First-principles data

1. ordered Sc₀.₂In₀.₆Ga₀.₂N [R3m]: DFT-PBEsol lowest zone-centre optic mode frequency (negative when imaginary) 53.03 cm^-1
2. Pd2AuIn3 [P-3m1]: SevenNet-0 (machine-learned potential) volume per atom 19.0 Å^3/atom
3. CsRb3K2As2 [P3m1], at 2 GPa: HISS theoretical energy band gap 0.92 eV
4. LaCuO₂ [P6₃/mmc]: DFT-HSE06 theoretical energy band gap 3.93 eV
5. ordered Mg₀.₅Zn₀.₅O [P3m1], ε_biax = +2% in the (0001) plane, all other strains zero: SCAN theoretical energy band gap 2.00 eV; vs observed: Mg0.5Zn0.5O (alloy): band gap 4.5 eV (film, metastable solid solution)
6. GdSnAl₃ [I4mm], in the GdGaAl₃ lattice: SevenNet-l3i5 (machine-learned potential) (remark: without LO-TO splitting) maximum zone-center phonon frequency (no LO-TO splitting) 406 cm^-1
7. MnNiO₂ [Cmmm], in the MgNiO₂ lattice: DFT-HSE06 maximum site-projected spin moment 4.346 μB
8. MgZrNi₂ [Amm2]: DFT-r2SCAN crystallographic density Dx 6.102 g/cc, average nearest-neighbour interatomic distance 2.527 angstrom, unit-cell edge length a 3.906 angstrom, unit-cell edge length b 3.430 angstrom, unit-cell edge length c 9.460 angstrom, average distance from the Mg site to its 7 nearest neighbors 2.686 angstrom